PBEsol predicts that ordered AlP<sub>0.75</sub>As<sub>0.25</sub> [Amm2, #38] has a formation energy of -0.53 eV/atom.
PET-MAD-S 1.6 (machine-learned potential) gives the neutral Si self-interstitial in ordered Ge<sub>0.625</sub>Si<sub>0.375</sub> [Pmm2, #25] (silicon-rich, 32 atoms/cell) a formation energy of 3.94 eV.